First-principles data

SbVSe4 in P2/m, sheet, 2 layers | PBE+D3(BJ) (remark: doubtful: the cells may differ in a second way, such as a distortion that only some of them made, so their differences needn't come from the stated change) | mean density of states in a window of roughly ±0.2 eV centred on E_F 0.470 states/eV per atom | electron spin polarization in an energy window around E_F 36.62 % | maximum local spin moment 0.521 μ_B